{"compound": "Al for Si in the film (site 5, with 7 Ti and 1 Si as neighbours) at a contact of amorphous Ti0.50Si0.50 on Si, sample 9", "method": "HSE06 with spin–orbit coupling", "segregation energy from the bulk [eV]": -0.744, "shift of the electron barrier [eV]": 0.0279}
{"compound": "boron diffusing in charge state +1 via the 139° Si³⁺–O–Si³⁺ linkage at site 21 of Si(110)/SiO₂ interface model E", "method": "DFT-HSE06", "formation energy relative to the atom in crystalline Si and a host with the same charge [eV]": 1.22, "energy change in the hop [eV]": -0.152, "migration barrier [eV]": 1.59}
{"compound": "(10-14) grain boundary in Ru, second form, with S in hole 2 and its tight atom taken out", "method": "PET-MAD (a learned potential)", "segregation energy per defect [eV]": -1.44, "boundary energy [J/m²]": 1.23, "excess volume [Å]": 0.629}
{"compound": "chemisorbed oxygen on W(110) dosed at 600 K with 2 L of O₂", "method": "the mean of r2SCAN and BEEF-vdW", "adsorption energy of the last O atoms [eV]": -4.15, "mean O adsorption energy [eV]": -4.09}
{"compound": "Zn migration along O–Si⁴⁺–O at the Si(001)/SiO₂ interface (model A, site 15, Si–O–Si angles 140° and 139°)", "method": "HSE06 (VASP, on relaxed structures, test path: True)", "formation energy relative to the atom in crystalline Si [eV]": 0.723, "migration barrier [eV]": 1.49}
{"compound": "oxygen adsorbed on Zr(0001) strained by +2%", "method": "r2SCAN (our DFT code)", "O adsorption energy at 1/4 ML [eV]": -6.31, "O adsorption energy from 1/4 to 1/2 ML [eV]": -6.18, "O adsorption energy from 1/2 to 1 ML [eV]": -5.67, "upright O vibration at 1/4 ML [cm⁻¹]": 420}
{"compound": "gallium impurity occupying germanium site 3 in plane 5, surrounded by 1 Ge and 3 Si, at an amorphous Ti₀.₅₀(Si,Ge)0.50 contact on Si₀.₅Ge₀.₅ (sample 13)", "method": "DFT-r2SCAN", "volume added by the dopant [Å³]": -3.49, "energy left once the dopant is taken out [eV]": 4e-05, "volume change left once the dopant is taken out, in size [Å³]": 0.17}
{"compound": "O on Sc(0001)", "method": "r2SCAN (VASP, four layers)", "O adsorption energy at 1/4 ML [eV]": -6.77, "O adsorption energy from 1/4 to 1/2 ML [eV]": -6.71, "O adsorption energy from 1/2 to 1 ML [eV]": -6.64, "change in work function at 1/4 ML [eV]": -0.03}
{"compound": "Si hopping along NH(for O)-Si⁴⁺-O at a Si(001)/SiO2 interface, model A (around 28: Si-O-Si 148° and 148°)", "method": "PET-MAD (a learned potential)", "energy change in the hop [eV]": -0.731, "migration barrier [eV]": 0.62}
{"compound": "oxygen on a monolayer of Rh on Ru(0001) at +3% strain", "method": "r2SCAN (our DFT code)", "O adsorption energy at 1/4 ML [eV]": -2.18, "O adsorption energy from 1/4 to 1/2 ML [eV]": -1.76, "change in work function at 1/4 ML [eV]": 0.31, "upright O vibration at 1/4 ML [cm⁻¹]": 452}
{"compound": "a-Ti₀.₆₂Si₀.₃₈/Si (contact sample 2, dopant: In_Si, plane 3, site 4, NN: 4 Si)", "method": "HSE06 with spin–orbit coupling", "segregation energy from the bulk [eV]": -1.17, "shift of the electron barrier [eV]": 0.263}
{"compound": "phosphorus dopant replacing silicon at site 8 of atomic plane 5 (coordinated by 4 Si) at the interface between silicon and amorphous Ti₀.₅₀Si₀.₅₀, wide sample 1", "method": "HSE06 with spin–orbit coupling (our DFT code)", "segregation energy from the bulk [eV]": -0.304, "shift of the electron barrier [eV]": -0.440}
{"compound": "O–Si(IV)–O jump of neon in model E of the interface between Si(111) and SiO₂ (around site 1, Si–O–Si angles of 121° and 128°) at a strain of -1.5%", "method": "PET-MAD (a learned potential)", "formation energy relative to the atom in crystalline Si [eV]": -2.41, "migration barrier [eV]": 0.589}
{"compound": "Sn for Si in plane 1 (site 1, with 3 Ti, 2 Ge and 1 Si as neighbours) at a contact of amorphous Ti0.62(Si,Ge)0.38 on Si0.5Ge0.5, sample 3", "method": "r2SCAN (VASP, relaxed)", "segregation energy from the bulk [eV]": -0.376, "shift of the electron barrier [eV]": -0.0632, "volume added by the dopant [Å³]": 8.09}
{"compound": "oxygen on a monolayer of Al on Mo on Al(111) at -1% strain", "method": "r2SCAN (our DFT code, four layers)", "O adsorption energy at 1/4 ML [eV]": -4.25, "O adsorption energy from 1/4 to 1/2 ML [eV]": -4.54, "change in work function at 1/4 ML [eV]": 0.083, "upright O vibration at 1/4 ML [cm⁻¹]": 405}
{"compound": "a Σ3(111) grain boundary in Cu with its roomy atom taken out and S for its tight atom, in a 3-fold cell", "method": "PET-MAD (a learned potential)", "segregation energy per defect [eV]": -0.207, "excess volume [Å]": 1.38}